GeCSn14 (F-43m) by PET-MAD-S 1.6 (machine-learned potential) -> longitudinal speed of sound in a polycrystal 3.504 km/s, transverse speed of sound in a polycrystal 1.848 km/s, elastic Debye temperature 194.5 K
MgCd3Te4 (R3m), In substituting for Cd (site 2 of 3), 1 in 12 by PBEsol -> lattice constant a 4.608 Å, lattice constant c 44.88 Å, mean distance from the doped site to its 4 nearest neighbours 2.895 Å, change in volume per atom 1.268 %
InGa2Al3N6 (Cm), neutral aluminum vacancy (site 3 of 3), 36-atom cell, chemical potentials of the pure elements by WC (remark: doubtful: it includes the strain energy of another functional's geometry) -> formation energy 9.53 eV
ordered BiSbSe0.5Te2.5, sheet by PBEsol -> electron affinity 4.52 eV
β-germanium(IV) nitride, (0001)-oriented surface, 4.6-Å-thick slab by r²SCAN -> electron affinity 5.62 eV
Ag4SO (P-43m) by HSEsol (remark: doubtful: it includes the strain energy of another functional's geometry) -> energy of mixing from Ag2O and Ag2S in the Pn-3m structure -17.08 meV/atom
Ti4CN (I-4m2) by PBEsol -> lattice constant a 4.159 Å, lattice constant c 8.801 Å
ordered Hf0.75Ti0.25O2 (Fmm2), lanthanum-for-hafnium substitution (4-fold site), substitution level 1/6 by PBE -> net spin moment of the cell 0.983 μB, largest spin moment on one atom 0.083 μB